Relaxed structures from a DFT study of Tl on Si's site at the Frank partial of interstitial type in Si (Fd-3m)

They can include metastable forms and reference structures, such as a clean host or a free molecule. Learned potentials proposed many of the starting structures, and made any amorphous part.

The defect in the dipole's cell (Si623Tl, charge -1), relaxed in r2SCAN:
624
Lattice="20.0514 -20.3168 -0.0005 20.2121 20.3168 -0.0013 0 0 15.3992" pbc="T T T"
Si 25.355 -12.396 0.021
Si 18.655 -9.744 0.02
Si 14.12 -9.152 0.004
Si 20.902 -9.002 0.04
Si 14.136 -6.763 0.043
Si 25.577 6.778 0.033
Si 18.8 9.02 0.038
Si 25.587 9.173 -0.001
Si 21.049 9.77 0.016
Si 14.333 12.397 0.021
Si 25.369 -10.054 0.059
Si 27.653 -9.527 0.103
Si 27.647 -7.148 0.118
Si 20.924 -6.653 0.079
Si 29.91 -6.569 0.13
Si 23.202 -5.97 0.099
Si 16.369 -5.892 0.068
Si 23.245 -3.595 0.137
Si 16.383 -3.513 0.118
Si 11.797 -2.809 0.12
Si 18.661 -2.735 0.128
Si 21.044 2.749 0.125
Si 27.931 2.808 0.098
Si 23.326 3.525 0.11
Si 16.454 3.604 0.139
Si 23.339 5.907 0.062
Si 16.498 5.98 0.099
Si 9.777 6.56 0.132
Si 18.778 6.669 0.077
Si 12.041 7.142 0.119
Si 12.038 9.523 0.102
Si 14.322 10.055 0.059
Si 29.924 -4.177 0.176
Si 25.529 -2.889 0.161
Si 18.712 -0.364 0.19
Si 20.988 0.376 0.188
Si 14.166 2.896 0.167
Si 9.756 4.164 0.177
Si 25.528 -0.467 0.267
Si 14.174 0.475 0.279
Si 11.913 -0.293 0.425
Si 27.786 0.298 0.417
Si 8.294 -1.338 1.473
Si 31.386 1.353 1.468
Si 6.006 -1.136 1.599
Si 35.838 -1.943 1.747
Si 33.732 -1.109 1.651
Si 5.947 1.126 1.655
Si 33.671 1.157 1.658
Si 3.836 1.955 1.74
Si 22.077 18.348 1.732
Si 19.929 19.159 1.749
Si 19.762 -19.146 1.766
Si 17.565 -15.989 1.842
Si 6.383 -4.768 1.839
Si 8.5 -3.633 1.839
Si 37.835 1.984 1.752
Si 31.196 3.654 1.825
Si 22.127 16.006 1.836
Si 24.114 -16.062 1.871
Si 19.757 -15.199 1.86
Si 26.441 -13.254 1.945
Si 13.075 -13.182 1.874
Si 19.756 -12.867 1.9
Si 15.265 -12.219 1.891
Si 21.99 -12.142 1.922
Si 15.273 -9.863 1.928
Si 10.811 -9.569 1.888
Si 17.502 -9.011 1.948
Si 10.855 -7.191 1.887
Si 33.326 -4.747 1.908
Si 35.619 -4.245 1.87
Si 6.359 4.738 1.899
Si 33.3 4.816 1.857
Si 28.856 7.203 1.871
Si 22.199 9.029 1.943
Si 28.894 9.585 1.883
Si 24.428 9.884 1.92
Si 17.704 12.152 1.921
Si 24.432 12.243 1.884
Si 19.938 12.884 1.897
Si 26.614 13.222 1.864
Si 19.931 15.217 1.854
Si 28.739 -10.444 2.031
Si 22.011 -9.807 1.962
Si 24.286 -9.183 1.986
Si 30.998 -7.497 2.04
Si 24.306 -6.82 2.021
Si 17.518 -6.651 1.989
Si 26.586 -6.204 2.045
Si 12.976 -6.026 1.971
Si 19.781 -5.879 2.007
Si 12.966 -3.591 2.035
Si 19.813 -3.516 2.048
Si 15.226 -2.732 2.05
Si 24.485 2.744 2.039
Si 19.889 3.529 2.045
Si 26.752 3.597 2.013
Si 19.922 5.892 2.005
Si 26.735 6.037 1.961
Si 13.109 6.207 2.047
Si 22.186 6.666 1.982
Si 15.39 6.826 2.022
Si 8.693 7.494 2.042
Si 15.411 9.189 1.986
Si 17.687 9.817 1.962
Si 10.954 10.441 2.031
Si 13.252 13.247 1.951
Si 26.621 -3.796 2.079
Si 28.898 -3.156 2.132
Si 22.101 -2.788 2.065
Si 22.129 -0.412 2.12
Si 17.571 0.423 2.122
Si 17.599 2.799 2.066
Si 10.792 3.156 2.136
Si 13.071 3.8 2.083
Si 15.304 -0.338 2.176
Si 24.397 0.348 2.166
Si 28.811 -0.718 2.416
Si 10.874 0.719 2.425
Si 8.822 -0.069 3.335
Si 30.857 0.079 3.329
Si 5.029 -1.927 3.546
Si 32.531 -1.587 3.57
Si 2.873 -1.16 3.649
Si 7.149 1.595 3.575
Si 34.649 1.944 3.578
Si 20.769 -18.341 3.693
Si 36.838 -1.138 3.67
Si 2.851 1.153 3.672
Si 36.806 1.177 3.657
Si 18.923 18.356 3.684
Si 20.832 -15.998 3.779
Si 23.048 -15.262 3.8
Si 16.465 -15.224 3.771
Si 16.43 -12.901 3.811
Si 23.08 -12.948 3.843
Si 18.643 -12.096 3.828
Si 11.952 -10.217 3.821
Si 9.705 -6.536 3.8
Si 5.18 -4.217 3.756
Si 9.724 -4.146 3.787
Si 32.245 -3.873 3.821
Si 7.444 3.88 3.82
Si 29.972 4.167 3.776
Si 34.507 4.237 3.759
Si 29.993 6.56 3.797
Si 32.119 7.739 3.799
Si 25.586 9.174 3.848
Si 27.746 10.245 3.81
Si 21.05 12.11 3.825
Si 27.786 12.611 3.792
Si 23.264 12.917 3.807
Si 16.613 12.959 3.843
Si 23.224 15.239 3.766
Si 16.638 15.274 3.798
Si 18.855 16.013 3.776
Si 25.359 -12.393 3.871
Si 25.373 -10.05 3.908
Si 18.648 -9.755 3.869
Si 14.115 -9.156 3.855
Si 20.897 -9.008 3.89
Si 14.133 -6.765 3.893
Si 20.921 -6.658 3.929
Si 23.2 -5.971 3.949
Si 16.367 -5.894 3.917
Si 23.337 5.909 3.911
Si 16.499 5.979 3.949
Si 18.779 6.668 3.928
Si 25.574 6.781 3.883
Si 18.801 9.019 3.889
Si 21.05 9.769 3.866
Si 14.324 10.051 3.911
Si 14.336 12.393 3.875
Si 27.657 -9.521 3.952
Si 27.653 -7.139 3.967
Si 29.917 -6.559 3.98
Si 29.933 -4.162 4.023
Si 23.243 -3.595 3.987
Si 16.381 -3.514 3.968
Si 25.529 -2.888 4.013
Si 11.796 -2.809 3.97
Si 18.659 -2.736 3.977
Si 18.711 -0.364 4.039
Si 20.986 0.377 4.036
Si 21.044 2.75 3.973
Si 27.902 2.822 3.961
Si 14.167 2.895 4.017
Si 23.325 3.528 3.958
Si 16.455 3.604 3.989
Si 9.757 4.163 4.027
Si 9.777 6.559 3.982
Si 12.042 7.141 3.969
Si 12.039 9.522 3.952
Si 25.519 -0.465 4.121
Si 14.173 0.475 4.129
Si 11.913 -0.293 4.275
Si 27.779 0.301 4.265
Si 8.294 -1.338 5.324
Si 31.383 1.352 5.317
Si 6.006 -1.136 5.45
Si 33.724 -1.115 5.505
Si 5.955 1.125 5.51
Si 33.669 1.146 5.451
Si 19.745 -19.146 5.607
Si 35.836 -1.941 5.594
Si 3.847 1.955 5.597
Si 37.81 1.98 5.596
Si 22.083 18.348 5.585
Si 19.936 19.159 5.604
Si 24.118 -16.061 5.721
Si 17.558 -15.993 5.69
Si 19.753 -15.202 5.707
Si 13.078 -13.199 5.715
Si 19.753 -12.871 5.749
Si 15.263 -12.226 5.739
Si 10.804 -9.561 5.741
Si 10.851 -7.185 5.737
Si 6.384 -4.769 5.69
Si 35.621 -4.243 5.721
Si 8.501 -3.633 5.69
Si 31.19 3.651 5.682
Si 6.362 4.738 5.749
Si 33.305 4.791 5.691
Si 28.843 7.212 5.732
Si 28.888 9.592 5.738
Si 24.432 12.242 5.736
Si 19.939 12.883 5.748
Si 26.615 13.221 5.714
Si 19.932 15.215 5.705
Si 22.127 16.006 5.686
Si 26.443 -13.253 5.795
Si 21.988 -12.144 5.77
Si 15.271 -9.869 5.776
Si 22.01 -9.809 5.811
Si 24.285 -9.183 5.835
Si 17.5 -9.015 5.797
Si 17.517 -6.653 5.838
Si 12.975 -6.025 5.821
Si 33.325 -4.729 5.751
Si 26.724 6.042 5.816
Si 22.187 6.666 5.835
Si 22.199 9.029 5.795
Si 15.412 9.185 5.836
Si 17.687 9.818 5.811
Si 24.429 9.883 5.773
Si 17.704 12.155 5.771
Si 13.251 13.26 5.796
Si 28.741 -10.442 5.88
Si 31 -7.495 5.889
Si 24.306 -6.82 5.87
Si 26.586 -6.203 5.895
Si 19.779 -5.881 5.856
Si 26.621 -3.796 5.928
Si 12.965 -3.589 5.885
Si 19.811 -3.517 5.898
Si 22.098 -2.788 5.915
Si 15.226 -2.732 5.899
Si 24.473 2.746 5.894
Si 17.6 2.799 5.916
Si 19.891 3.528 5.896
Si 26.735 3.603 5.88
Si 13.071 3.8 5.933
Si 19.923 5.892 5.856
Si 13.11 6.206 5.897
Si 15.391 6.823 5.871
Si 8.695 7.496 5.891
Si 10.956 10.443 5.88
Si 28.899 -3.152 5.981
Si 22.122 -0.411 5.969
Si 15.303 -0.338 6.026
Si 24.386 0.349 6.016
Si 17.57 0.423 5.972
Si 10.792 3.156 5.986
Si 28.809 -0.713 6.264
Si 10.875 0.719 6.275
Si 8.825 -0.07 7.187
Si 30.851 0.086 7.181
Si 5.03 -1.927 7.398
Si 32.525 -1.581 7.428
Si 7.154 1.595 7.43
Si 34.644 1.949 7.366
Si 20.755 -18.342 7.536
Si 2.874 -1.16 7.502
Si 36.832 -1.138 7.519
Si 2.841 1.154 7.518
Si 36.797 1.177 7.511
Si 18.919 18.357 7.533
Si 20.831 -16 7.627
Si 23.047 -15.263 7.648
Si 16.462 -15.226 7.62
Si 5.179 -4.217 7.606
Si 9.724 -4.146 7.639
Si 29.969 4.167 7.632
Si 34.503 4.237 7.606
Si 29.992 6.56 7.648
Si 32.119 7.737 7.638
Si 27.785 12.613 7.645
Si 23.223 15.24 7.617
Si 18.855 16.014 7.626
Si 16.429 -12.903 7.66
Si 23.078 -12.95 7.692
Si 25.358 -12.394 7.72
Si 18.642 -12.097 7.677
Si 11.952 -10.218 7.664
Si 18.648 -9.756 7.718
Si 14.114 -9.156 7.703
Si 20.896 -9.01 7.739
Si 14.132 -6.765 7.742
Si 9.705 -6.535 7.654
Si 32.242 -3.87 7.672
Si 7.445 3.88 7.671
Si 25.575 6.78 7.744
Si 18.801 9.019 7.739
Si 25.585 9.174 7.703
Si 21.05 9.769 7.717
Si 27.744 10.248 7.666
Si 21.05 12.111 7.677
Si 14.335 12.396 7.719
Si 23.264 12.917 7.658
Si 16.613 12.96 7.693
Si 16.638 15.276 7.651
Si 25.372 -10.051 7.757
Si 27.657 -9.523 7.801
Si 27.652 -7.142 7.816
Si 20.92 -6.659 7.778
Si 29.916 -6.56 7.828
Si 23.198 -5.973 7.798
Si 16.367 -5.894 7.766
Si 23.24 -3.598 7.836
Si 16.381 -3.515 7.817
Si 11.797 -2.808 7.82
Si 18.659 -2.737 7.827
Si 21.043 2.749 7.826
Si 27.897 2.821 7.818
Si 23.324 3.526 7.817
Si 16.455 3.603 7.839
Si 23.338 5.908 7.766
Si 16.499 5.979 7.8
Si 9.778 6.56 7.831
Si 18.779 6.668 7.777
Si 12.042 7.142 7.818
Si 12.039 9.523 7.802
Si 14.323 10.053 7.757
Si 29.93 -4.164 7.872
Si 25.525 -2.892 7.862
Si 18.709 -0.365 7.889
Si 20.984 0.377 7.888
Si 14.167 2.896 7.867
Si 9.757 4.164 7.877
Si 25.508 -0.469 7.967
Si 14.174 0.475 7.979
Si 11.913 -0.293 8.125
Si 27.762 0.295 8.11
Si 8.296 -1.339 9.175
Si 33.653 1.163 9.243
Si 31.362 1.358 9.173
Si 6.008 -1.136 9.3
Si 35.827 -1.94 9.443
Si 33.72 -1.1 9.36
Si 5.949 1.125 9.358
Si 3.838 1.955 9.444
Si 22.076 18.349 9.436
Si 19.738 -19.145 9.454
Si 17.559 -15.995 9.537
Si 6.383 -4.768 9.541
Si 8.501 -3.633 9.542
Si 37.8 1.977 9.456
Si 31.189 3.659 9.539
Si 33.297 4.811 9.533
Si 22.126 16.007 9.536
Si 19.928 19.16 9.456
Si 24.114 -16.062 9.572
Si 19.752 -15.203 9.554
Si 26.441 -13.254 9.645
Si 13.075 -13.185 9.558
Si 19.753 -12.871 9.598
Si 15.263 -12.22 9.586
Si 21.987 -12.146 9.619
Si 15.272 -9.864 9.624
Si 10.81 -9.568 9.593
Si 17.501 -9.012 9.646
Si 10.855 -7.19 9.587
Si 33.324 -4.74 9.596
Si 35.616 -4.242 9.572
Si 6.359 4.738 9.599
Si 28.851 7.21 9.59
Si 22.199 9.029 9.646
Si 28.891 9.589 9.59
Si 24.428 9.884 9.625
Si 17.703 12.155 9.62
Si 24.432 12.243 9.587
Si 19.937 12.885 9.598
Si 26.614 13.222 9.566
Si 13.251 13.253 9.642
Si 19.93 15.218 9.557
Si 28.739 -10.443 9.729
Si 22.008 -9.811 9.66
Si 24.282 -9.187 9.684
Si 30.998 -7.496 9.738
Si 24.302 -6.826 9.719
Si 17.517 -6.652 9.687
Si 26.58 -6.212 9.744
Si 12.976 -6.025 9.671
Si 19.779 -5.88 9.706
Si 12.966 -3.59 9.735
Si 19.811 -3.517 9.747
Si 15.227 -2.732 9.749
Si 24.482 2.741 9.748
Si 19.889 3.528 9.747
Si 19.922 5.892 9.706
Si 26.735 6.035 9.672
Si 13.11 6.208 9.747
Si 22.186 6.666 9.687
Si 15.391 6.826 9.721
Si 8.694 7.495 9.741
Si 15.411 9.189 9.685
Si 17.686 9.819 9.66
Si 10.954 10.442 9.729
Si 26.612 -3.808 9.777
Si 28.885 -3.165 9.826
Si 22.099 -2.79 9.765
Si 22.122 -0.413 9.819
Si 17.571 0.423 9.823
Si 17.599 2.799 9.766
Si 10.792 3.157 9.836
Si 26.75 3.593 9.751
Si 13.071 3.801 9.782
Si 15.304 -0.338 9.876
Si 24.387 0.344 9.869
Si 28.779 -0.736 10.091
Si 10.876 0.719 10.126
Si 8.824 -0.068 11.036
Si 30.815 0.046 11.009
Si 34.647 2.038 11.096
Si 5.028 -1.926 11.247
Si 32.496 -1.605 11.256
Si 7.151 1.595 11.277
Si 20.747 -18.343 11.386
Si 2.872 -1.159 11.35
Si 36.81 -1.132 11.374
Si 2.834 1.155 11.368
Si 36.752 1.183 11.359
Si 34.527 4.293 11.434
Si 18.901 18.365 11.384
Si 20.824 -16 11.477
Si 23.042 -15.264 11.499
Si 16.48 -15.193 11.46
Si 23.076 -12.951 11.542
Si 16.441 -12.878 11.508
Si 18.651 -12.083 11.526
Si 11.964 -10.217 11.518
Si 9.708 -6.537 11.503
Si 5.178 -4.216 11.456
Si 9.726 -4.147 11.489
Si 32.231 -3.886 11.509
Si 7.444 3.88 11.521
Si 29.988 4.182 11.495
Si 30.02 6.57 11.5
Si 32.136 7.743 11.497
Si 27.746 10.247 11.516
Si 21.049 12.112 11.526
Si 27.787 12.612 11.495
Si 23.263 12.919 11.508
Si 16.611 12.962 11.541
Si 23.222 15.242 11.467
Si 16.634 15.276 11.501
Si 18.849 16.019 11.475
Si 25.355 -12.396 11.57
Si 25.37 -10.054 11.608
Si 18.653 -9.747 11.568
Si 14.12 -9.15 11.554
Si 20.899 -9.006 11.588
Si 14.136 -6.762 11.592
Si 20.921 -6.657 11.628
Si 23.197 -5.976 11.648
Si 16.37 -5.891 11.617
Si 23.339 5.907 11.615
Si 16.498 5.98 11.649
Si 18.778 6.669 11.627
Si 25.576 6.779 11.591
Si 18.8 9.02 11.589
Si 25.587 9.173 11.552
Si 21.049 9.77 11.567
Si 14.322 10.055 11.608
Si 14.333 12.398 11.572
Si 27.654 -9.527 11.651
Si 27.648 -7.147 11.666
Si 29.911 -6.566 11.678
Si 29.921 -4.174 11.719
Si 23.239 -3.603 11.687
Si 16.383 -3.513 11.667
Si 25.52 -2.902 11.711
Si 11.798 -2.809 11.67
Si 18.661 -2.735 11.677
Si 18.712 -0.364 11.74
Si 20.987 0.377 11.739
Si 21.043 2.749 11.676
Si 27.936 2.791 11.683
Si 14.167 2.896 11.717
Si 23.325 3.525 11.664
Si 16.454 3.605 11.689
Si 9.757 4.164 11.726
Si 9.777 6.56 11.681
Si 12.041 7.142 11.668
Si 12.038 9.524 11.651
Si 25.511 -0.485 11.813
Si 14.174 0.475 11.829
Si 11.914 -0.293 11.975
Si 27.764 0.282 11.962
Si 8.295 -1.338 13.023
Si 30.831 1.339 12.998
Si 6.007 -1.136 13.149
Si 33.659 -1.192 13.198
Si 5.949 1.126 13.207
Tl 33.491 1.315 13.192
Si 19.715 -19.139 13.301
Si 35.796 -1.932 13.293
Si 3.839 1.955 13.291
Si 37.775 1.992 13.289
Si 22.073 18.353 13.283
Si 19.924 19.164 13.302
Si 24.114 -16.062 13.42
Si 17.546 -15.981 13.389
Si 19.746 -15.201 13.406
Si 13.101 -13.185 13.414
Si 19.752 -12.868 13.448
Si 15.276 -12.207 13.439
Si 10.811 -9.566 13.44
Si 10.857 -7.19 13.437
Si 6.383 -4.768 13.39
Si 33.32 -4.731 13.45
Si 35.618 -4.241 13.425
Si 8.501 -3.633 13.39
Si 31.242 3.611 13.361
Si 6.359 4.738 13.449
Si 33.343 4.809 13.394
Si 28.856 7.21 13.431
Si 28.894 9.588 13.438
Si 24.432 12.243 13.435
Si 19.936 12.887 13.447
Si 26.615 13.222 13.415
Si 19.927 15.22 13.404
Si 22.123 16.01 13.385
Si 26.441 -13.254 13.494
Si 21.986 -12.145 13.47
Si 15.281 -9.855 13.476
Si 22.008 -9.81 13.511
Si 24.282 -9.188 13.535
Si 17.507 -9.005 13.497
Si 17.522 -6.646 13.538
Si 12.977 -6.025 13.52
Si 26.741 6.031 13.514
Si 22.186 6.666 13.534
Si 22.199 9.029 13.494
Si 15.41 9.19 13.535
Si 17.685 9.82 13.51
Si 24.428 9.885 13.472
Si 17.702 12.156 13.469
Si 13.25 13.26 13.495
Si 28.739 -10.444 13.58
Si 30.998 -7.496 13.589
Si 24.301 -6.826 13.57
Si 26.58 -6.213 13.595
Si 19.782 -5.877 13.556
Si 26.612 -3.81 13.627
Si 12.967 -3.59 13.585
Si 19.814 -3.515 13.598
Si 22.1 -2.789 13.615
Si 15.227 -2.732 13.599
Si 24.484 2.739 13.593
Si 17.599 2.799 13.616
Si 19.889 3.528 13.596
Si 26.748 3.59 13.576
Si 13.071 3.801 13.632
Si 19.922 5.892 13.555
Si 13.109 6.208 13.597
Si 15.39 6.826 13.571
Si 8.693 7.495 13.591
Si 10.954 10.442 13.58
Si 28.89 -3.181 13.681
Si 22.128 -0.413 13.67
Si 15.305 -0.337 13.726
Si 24.395 0.343 13.714
Si 17.572 0.423 13.673
Si 10.792 3.157 13.686
Si 28.803 -0.747 13.969
Si 10.875 0.719 13.975
Si 8.823 -0.068 14.885
Si 30.849 0.041 14.897
Si 5.028 -1.926 15.095
Si 32.522 -1.625 15.137
Si 7.15 1.595 15.126
Si 20.745 -18.342 15.229
Si 2.872 -1.158 15.197
Si 36.814 -1.13 15.213
Si 2.833 1.155 15.212
Si 36.815 1.186 15.229
Si 18.903 18.363 15.228
Si 20.825 -16 15.326
Si 23.043 -15.264 15.348
Si 16.482 -15.19 15.329
Si 5.178 -4.216 15.305
Si 9.726 -4.147 15.338
Si 34.703 2.03 15.257
Si 30.002 4.162 15.3
Si 34.526 4.305 15.338
Si 30.021 6.555 15.336
Si 32.135 7.739 15.338
Si 27.787 12.612 15.343
Si 23.221 15.241 15.314
Si 16.637 15.271 15.349
Si 18.851 16.017 15.325
Si 23.076 -12.951 15.392
Si 16.444 -12.876 15.362
Si 18.653 -12.081 15.379
Si 11.963 -10.219 15.365
Si 9.707 -6.537 15.351
Si 32.236 -3.903 15.389
Si 7.443 3.88 15.37
Si 27.746 10.247 15.362
Si 21.049 12.112 15.374
Si 23.263 12.919 15.356
Si 16.612 12.957 15.394
